Calculations on Au3 Sb2 Sn1 (space group #139) with PET-OMat-S (machine-learned potential) yield an E_form of -0.08 eV atom⁻¹.
Calculations on Cd3 Se4 Te1 Zn2 (space group #8) with MACE-MPA-0 (machine-learned potential) yield a V/N of 28.6 Å³ per atom.
With PET-OMAD-S (machine-learned potential), we obtain for Al1 As3 Ga1 In2 Sb1 (space group #25) a lowest q = 0 optical phonon frequency ν_opt (minus sign if imaginary) of 48.94 cm-1.
Calculations on Ti3PtS4Se2Te2 (space group P1) (on the lattice of Sn3PtS4Se2Te2) with HSE06+D3(BJ) (remark: doubtful: this method may have relaxed the cell to another structure than the given one) yield a computed minimum direct energy gap of 0.849 eV.
With optB88-vdW, we obtain for Al2 Ga2 Sr1 Zn2 (space group #166) (at the lattice parameters of SrMg2Zn2Ga2) a D(E) averaged from about 0.2 eV below to about 0.2 eV above E_F of 0.337 states/eV per atom.
With PBEsol+DMFT, we obtain for Al4 Rh1 (space group #166) a largest long-lived d-shell local moment in the paramagnetic state of 0.096 μB, a maximum equal-time d-shell moment of 1.163 μB and a quasiparticle mass enhancement of 1.086.
Calculations on C1 Hf1 Zr1 (space group #31) with r²SCAN yield a λ of 0.385 and an electronic MFP λ_e (T = 300 K) of 4.817 nm.
Calculations on C1 Co2 Fe1 Ga1 (space group #123) with DFT-LDA yield a D(E) averaged from about 0.4 eV below to about 0.4 eV above E_F of 1.054 states/eV per atom, a spin polarisation in the vicinity of the Fermi level of -16.51 % and a max. atomic spin moment m_s of 0.350 μB.
Calculations on Na2H2ClF3 (space group Pm) (+4.5% biaxial strain in the (001) plane) with MACE-MPA-0 (machine-learned potential) yield a V/N of 16.4 Å³ per atom.
Calculations on Se1 Te2 (space group #1) ((001) in-plane biaxial strain of -1%) with r2SCAN+D3(BJ) (remark: without LO-TO splitting) yield a maximum zone-center phonon frequency (no LO-TO splitting) of 176 cm-1.
Calculations on Cd1 Cs2 O4 Zn2 (space group #12) with r²SCAN yield an electron effective mass of 0.35 m₀.
With r2SCAN+rVV10, we obtain for I2 O4 Pb3 Se1 (space group #38) an electron effective mass of 0.52 m₀.
Calculations on Al2 S1 Sn1 (space group #122) with r²SCAN yield a static ε_r of 14.5.
With GGA-PBEsol, we obtain for Cd1 P2 Rb2 Zn1 (space group #187) (remark: without LO-TO splitting) a maximum zone-center phonon frequency (no LO-TO splitting) of 323 cm-1.
With GW (G0W0@PBE), we obtain for Ba1 F5 Y1 (space group #123) a computed VBM–CBM gap of 9.76 eV.
Calculations on InGa3N4 (space group P-43m) with GFN1-xTB (tight binding) yield an alloy formation enthalpy from the F-43m parent compounds GaN and InN of -50.88 meV per atom.
Calculations on Al1 Ge1 Ru4 Zn2 (space group #123) with HSE yield a D(E) averaged from about 0.2 eV below to about 0.2 eV above E_F of 0.843 states/eV per atom.
Calculations on Cs2 Ge1 Hg1 Se4 (space group #121) (uniaxial ε_[110] = -3.6%, ε_⊥ = 0) with r2SCAN+rVV10+SOC yield a computed minimum direct energy gap of 1.942 eV.
Calculations on HfScTa4 (space group F-43m) with BEEF-vdW yield a D(E) averaged from about 0.2 eV below to about 0.2 eV above E_F of 2.370 states/eV per atom.
Calculations on RuPSe (space group P21/c) (+2.25% biaxial strain in the (001) plane) with PET-OMat-S (machine-learned potential) yield an elastic strain energy of 19.02 meV per atom and an average in-plane normal stress (+ tensile, − compressive) of 7.693 GPa.
Calculations on Mg1 Pb3 S3 Se1 (space group #160) with GGA-PBEsol yield an electron effective mass of 0.25 m₀.
Calculations on Mg3 Mn3 Se4 Te2 (space group #156) ((0001) in-plane biaxial strain of +1%) with AM05+U (remark: not the ground state) yield a max. atomic spin moment m_s of 4.586 μB.
With GW (G0W0@HSE06), we obtain for PdPbF6 (space group R-3) (-2% biaxial strain in the (0001) plane) a computed VBM–CBM gap of 5.23 eV.
Calculations on HfTa2WC4 (space group Pmm2) with optB88-vdW yield a D(E) averaged from about 0.2 eV below to about 0.2 eV above E_F of 0.306 states/eV per atom.
Calculations on Cd1 Rh2 Zr3 (space group #69) with HSE (remark: without LO-TO splitting) yield a maximum zone-center phonon frequency (no LO-TO splitting) of 233 cm-1.
With PET-OMat-S (machine-learned potential), we obtain for ZnAl2Se4 (space group P-42m) an E_form of -0.82 eV atom⁻¹.
With HSE, we obtain for La1 Na1 Nb1 O6 Sc1 (space group #146) a computed VBM–CBM gap of 5.58 eV.
Calculations on Mg2ZnCd3S2Se4 (space group P1) with r2SCAN+SOC (remark: doubtful: it includes the strain energy of another functional's geometry) yield an E_form of -1.05 eV atom⁻¹.
Calculations on In5As4Sb (space group R3m) (-0.75% uniaxial strain along [11-20]) with GGA-PBEsol (remark: without LO-TO splitting) yield a maximum zone-center phonon frequency (no LO-TO splitting) of 217 cm-1.
Calculations on Bi2 Mg1 O6 (space group #162) with SevenNet-0 (machine-learned potential) yield a lowest q = 0 optical phonon frequency ν_opt (minus sign if imaginary) of 41.96 cm-1.
With GGA-PBEsol, we obtain for AlHfNbO6 (space group P-31c) an elastic tensor component C13 of 122.0 GPa, an elastic tensor component C33 of 264.8 GPa, an elastic tensor component C44 of 105.2 GPa, a Hill-averaged Poisson ratio of 0.282, a longitudinal sound speed in the polycrystalline material of 7.097 km/s and a polycrystalline transverse sound velocity of 3.908 km/s.
Calculations on Ag2 Al1 Ga1 Se4 (space group #121) with GGA-PBEsol (remark: doubtful: the gap is so narrow that the bands may be inverted) yield a directional harmonic mean hole mass ⟨1/m_h*⟩⁻¹ of 0.106 m₀.